DFT results

We ran PBE on the (100) surface of WTaSi4 (space group Cmmm) (4.6 Å film) and found that its average nearest-neighbor distance ⟨d<sub>NN</sub>⟩ is 2.577 Å, its slab thickness between the outermost nuclei is 2.723 Å and its shortest interatomic contact is 2.544 Å.
When the (001) surface plane of galena (PbS) (space group Fm-3m, no. 225) (15.0 Å film) is calculated with PBE, the average nearest-neighbor distance ⟨d<sub>NN</sub>⟩ is 2.854 Å, the slab thickness between the outermost nuclei is 11.79 Å and the shortest interatomic contact is 2.810 Å.
We ran PBEsol on an As<sub>2</sub>CsFe<sub>2</sub>(101) slab (space group I4/mmm, no. 139) (3.6 Å film) and found that its average nearest-neighbor distance ⟨d<sub>NN</sub>⟩ is 2.565 Å, its slab thickness between the outermost nuclei is 2.692 Å and its shortest interatomic contact is 2.305 Å.
When a GaIn<sub>2</sub>P<sub>3</sub>(010) slab (space group Imm2, no. 44) (6.1 Å film) is calculated with r²SCAN, the average nearest-neighbor distance ⟨d<sub>NN</sub>⟩ is 2.446 Å, the slab thickness between the outermost nuclei is 4.312 Å and the shortest interatomic contact is 2.411 Å.
We ran PBE on a B2 AlNi(110) slab (8.2 Å film) and found that its average nearest-neighbor distance ⟨d<sub>NN</sub>⟩ is 2.457 Å, its slab thickness between the outermost nuclei is 6.272 Å and its shortest interatomic contact is 2.416 Å.
We ran PBE on the (001) surface of C54 TiSi2 (space group Fddd) (8.6 Å film) and found that its average nearest-neighbor distance ⟨d<sub>NN</sub>⟩ is 2.507 Å, its slab thickness between the outermost nuclei is 6.427 Å and its shortest interatomic contact is 2.479 Å.
When an Ag<sub>2</sub>AsKO<sub>4</sub>(100) slab (space group I-42m, no. 121) (8.8 Å film) is calculated with r²SCAN, the average nearest-neighbor distance ⟨d<sub>NN</sub>⟩ is 1.966 Å, the slab thickness between the outermost nuclei is 7.744 Å and the shortest interatomic contact is 1.690 Å.
When a GaSe(10-10) slab (space group P6<sub>3</sub>/mmc, no. 194) (16.3 Å film) is calculated with PBE, the average nearest-neighbor distance ⟨d<sub>NN</sub>⟩ is 2.724 Å, the slab thickness between the outermost nuclei is 15.31 Å and the shortest interatomic contact is 2.649 Å.